Simulation summary

Q: What does GLLB-SC give for AlNbO4 (space group Imm2) (under biaxial strain of +3% in the (001) plane)?
A: The harmonic mean of the directional hole effective masses is 4.252 m_0.

Task: estimate the GGA-PBEsol result for Sc2InN3 (space group P-3m1) (-1% strain applied along the [0001] axis) (remark: doubtful).
Answer: harmonic mean of the directional hole effective masses 0.400 m_0

Task: estimate the LDA result for ordered W0.5Mo0.5O3 (space group Amm2) (+3% [010] uniaxial strain, lateral dimensions fixed) (remark: doubtful).
Answer: harmonic mean of the directional hole effective masses 1.633 m_0

Q: What does GGA-PBE give for a free-standing 2D crystal of Sc2Te3 (uniaxial strain of +2% parallel to the shortest primitive vector)?
A: The harmonic mean of the directional hole effective masses is 0.175 m_0, the E_strain is 2.141 meV atom⁻¹ and the uniaxial stress as force per unit width (positive for tension) is 1.176 N/m.

Q: What does GGA-PBEsol give for BeCdSSe (space group R3m)?
A: The harmonic mean of the directional hole effective masses is 0.381 m_0, the isotropic shear modulus μ (Hill approximation) is 27.43 GPa, the isotropic Young's modulus in the Voigt–Reuss–Hill (VRH) scheme is 72.34 GPa, the C11 is 98.82 GPa and the C12 is 42.77 GPa.

Q: What does LDA give for SrGeO3 (space group R32) (pressure: 5 GPa)?
A: The harmonic mean of the directional hole effective masses is 2.154 m_0.

Task: estimate the PW91 result for HfZrTi2O8 (space group C222) (under biaxial strain of +3% in the (001) plane) (remark: doubtful).
Answer: harmonic mean of the directional hole effective masses 3.415 m_0

Q: What does TASK give for ordered PbS0.5Se0.5 (space group P4/nmm)?
A: The harmonic mean of the directional hole effective masses is 0.171 m_0.

Task: estimate the r²SCAN result for SnCO4 (space group I-4) (remark: doubtful).
Answer: harmonic mean of the directional hole effective masses 3.027 m_0

Task: estimate the LAK result for zircon-type HfSiO4 (+3.6% strain applied along the [100] axis).
Answer: harmonic mean of the directional hole effective masses 2.342 m_0

Task: estimate the revPBE result for Pb2TiSnO6 (space group Pmm2).
Answer: harmonic mean of the directional hole effective masses 0.625 m_0

Task: estimate the LDA result for ordered AlP0.75As0.25 (space group Pmm2) (remark: doubtful).
Answer: harmonic mean of the directional hole effective masses 0.322 m_0

Task: estimate the GGA-PBE result for Sr2ZrO4 (space group Pbam) (-0.5% biaxial strain in the (010) plane).
Answer: harmonic mean of the directional hole effective masses 1.422 m_0, E_strain 0.516 meV atom⁻¹ and average in-plane stress (tensile positive) -0.926 GPa

Q: What does GGA-PBE give for ordered Na0.5Li0.5S (space group P3m1) (under biaxial strain of +1.5% in the (0001) plane)?
A: The harmonic mean of the directional hole effective masses is 1.466 m_0, the E_strain is 2.120 meV atom⁻¹ and the average in-plane stress (tensile positive) is 1.117 GPa.

Q: What does GGA-PBE give for Pb2ZrTiO6 (space group Amm2) (+2% uniaxial strain along [010]) (remark: doubtful)?
A: The harmonic mean of the directional hole effective masses is 0.636 m_0.

Q: What does RPBE give for ordered Ga0.75Al0.25N (space group Pm) (under biaxial strain of -1% in the (001) plane)?
A: The harmonic mean of the directional hole effective masses is 0.564 m_0.

Q: What does r²SCAN give for ordered Ga0.5Al0.5N (space group P3m1)?
A: The harmonic mean of the directional hole effective masses is 0.721 m_0.

Q: What does GGA-PBEsol give for LuTaO4 (space group Cmmm) (remark: doubtful)?
A: The harmonic mean of the directional hole effective masses is 3.168 m_0.

Q: What does GGA-PBEsol give for Pb2HfTiO6 (space group P4mm)?
A: The harmonic mean of the directional hole effective masses is 0.528 m_0.

Q: What does r²SCAN give for SnPbZrTiO6 (space group Imm2)?
A: The harmonic mean of the directional hole effective masses is 0.623 m_0.

Task: estimate the GGA-PBE result for CsNbO3 (space group Amm2) (remark: doubtful).
Answer: harmonic mean of the directional hole effective masses 3.777 m_0

Task: estimate the GGA-PBEsol result for BaCaZr2O6 (space group P4/mmm) (fixed BaSrZr2O6 cell) (remark: doubtful).
Answer: harmonic mean of the directional hole effective masses 1.267 m_0

Task: estimate the GGA-PBEsol result for Y2GeO5 (space group C2/c) (-2.4% biaxial strain in the (100) plane) (remark: doubtful).
Answer: harmonic mean of the directional hole effective masses 2.799 m_0

Q: What does GGA-PBE give for PbCdSe2 (space group R-3m)?
A: The harmonic mean of the directional hole effective masses is 0.355 m_0.

Task: estimate the PBE+D3(BJ) result for Mo2SSe3 (space group P-3m1).
Answer: harmonic mean of the directional hole effective masses 0.934 m_0

Task: estimate the r²SCAN result for TiSnSi2O8 (space group Pmmm).
Answer: harmonic mean of the directional hole effective masses 1.640 m_0

Q: What does BLYP give for cubic K2SiF6 (space group Fm-3m) (-1.6% strain applied along the [001] axis) (remark: doubtful)?
A: The harmonic mean of the directional hole effective masses is 5.023 m_0.

Q: What does GGA-PBEsol give for Li2ZrTeO6 (space group R3) (remark: doubtful)?
A: The harmonic mean of the directional hole effective masses is 2.579 m_0.

Q: What does GGA-PBEsol give for MgZnGa4O8 (space group F-43m)?
A: The harmonic mean of the directional hole effective masses is 2.529 m_0.

Q: What does LDA give for a sheet of ZrMo2O8 (remark: doubtful)?
A: The harmonic mean of the directional hole effective masses is 5.491 m_0.

Q: What does mBJ give for Sn2ZrTiO6 (space group P4mm)?
A: The harmonic mean of the directional hole effective masses is 0.606 m_0.

Task: estimate the GGA-PBEsol result for Li5F3Cl2 (space group R-3m) (pressure: 3 GPa).
Answer: harmonic mean of the directional hole effective masses 0.810 m_0